Calculated properties

## wurtzite AlN (space group P63mc), gold replacing aluminum (AuAl), neutral, 2 unpaired electrons, 1e20 defects/cm³, averaged over directions
r2SCAN + T-matrix and Boltzmann transport results
remark: this method missed its lab check; leaves out scattering by the defect's spin or reorientation; rough, as its electronic state depends on the k-points
LTC at room temperature with the defect modelled solely by its mass difference ΔM: 120 W/(m K)
κL (300 K, defect IFC perturbation only): 128 W/(m K)

## α-Ga2O3 (space group R-3c), Cu on Ga's site, neutral, 2 unpaired electrons, 1e20 defects/cm³
r2SCAN + T-matrix and Boltzmann transport results
remark: this method missed its lab check; leaves out scattering by the defect's spin or reorientation
lattice thermal conductivity perpendicular to the c axis at room temperature: 15.8 W/(m K)
κph(300 K) along c: 16.7 W/(m K)

## rhombohedral GaInO4Zn (space group R3m), lanthanum replacing zinc (LaZn), ordered model, charge +1, no free-carrier scattering, 1e20 defects/cm³
HSE06 (partly with r2SCAN force constants) + T-matrix and Boltzmann transport results
remark: the same calculation in r2SCAN missed its lab check on dopants that give free carriers; the defect's scattering is probably a little low; the real, disordered material conducts heat much less well
κph(300 K) along c: 10.6 W/(m K)

## zinc-blende TeZn, arsenic replacing tellurium (AsTe), charge -1, no free-carrier scattering, 1e20 defects/cm³
r2SCAN + T-matrix and Boltzmann transport results
remark: this method missed its lab check on dopants that give free carriers; the defect's scattering is probably a little low
κL (300 K, defect IFC perturbation only): 17.1 W/(m K)

## tetragonal rutile O2Sn, arsenic replacing oxygen (AsO), charge +3, As relaxed off the site, like an interstitial beside a vacancy, no free-carrier scattering, 1e20 defects/cm³, averaged over directions
r2SCAN + T-matrix and Boltzmann transport results
remark: this method missed its lab check on dopants that give free carriers
LTC at room temperature with the defect modelled solely by its mass difference ΔM: 42.4 W/(m K)

## wurtzite GaN (space group P63mc), interstitial Si, charge +2, no free-carrier scattering, 1e20 defects/cm³, averaged over directions
r2SCAN + T-matrix and Boltzmann transport results
remark: this method missed its lab check on dopants that give free carriers; the defect's scattering is probably a little low; its structure depends on the supercell's size
lattice thermal conductivity κL at room temperature with the defect modeled as a massless force-constant perturbation: 102 W/(m K)

## 3C-CSi, rhenium replacing silicon (ReSi), charge +1, 2 unpaired electrons, no free-carrier scattering, 1e20 defects/cm³
r2SCAN + T-matrix and Boltzmann transport results
remark: this method missed its lab check on dopants that give free carriers; the defect's scattering is probably a little low; leaves out scattering by the defect's spin or reorientation
lattice thermal conductivity at room temperature with a boundary scattering length of 20 nm: 30.2 W/(m K)
lattice thermal conductivity at room temperature with a boundary scattering length of 100 nm: 65.2 W/(m K)
lattice thermal conductivity at room temperature with a boundary scattering length of 1000 nm: 98.7 W/(m K)

## zinc-blende GeSi, rhodium replacing silicon (RhSi), ordered model, neutral, 1 unpaired electron
HSE06 (partly with r2SCAN force constants) + T-matrix and Boltzmann transport results
remark: the same calculation in r2SCAN missed its lab check; leaves out scattering by the defect's spin or reorientation; rough, as it's largely extrapolated to long waves; rough, as its electronic state depends on the k-points; the real, disordered material conducts heat much less well
κph (T = 300 K, n_def = 1 × 10²¹ cm⁻³): 6.66 W/(m K)